Computed values

Crystal & Case & Theory & Remark & Result \\
\hline
an interstitial N2 molecule in amorphous In-Ga-Zn oxide (In:Ga:Zn = 2:2:1) & at a site beside a void where it rests at charge 0 as an N2 molecule, with N bonded to Zn at 2.25 Å, and N bonded to no metal, Fermi level at the conduction band minimum, against N2 gas & DD-PBE0 & a learned potential made the glass; not checked against measurements; without dispersion; one site in one model; includes a lasting rearrangement of the glass & defect formation energy, q = 0 1.09 eV \\
CH$_3$CH/TiN(100) with mixed N/Ti termination & - & rev-vdW-DF2 & this method missed its lab check & formation energy relative to CH$_4$(g) and H$_2$(g) 2.39 eV \\
Si2 adsorbed on Si-terminated TaSi2(10-12) & - & optB88-vdW//rev-vdW-DF2 & the same calculation in rev-vdW-DF2 missed its lab check; the surface itself rearranges & formation energy relative to SiH$_4$(g) and H$_2$(g) -0.80 eV \\
interstitial H near the GeO$_2$/Ge(001) interface & 2.4 Å into the amorphous GeO2 from interface 1, bonded to 1 O at charge +1, bonded to 1 O at charge -1, Fermi level at the VBM of Ge, against H2 molecules & hybrid DFT (HSE06) & one site in one model; its depth differs with its charge; not checked against measurements & formation energy (q = +1) -0.16 eV \\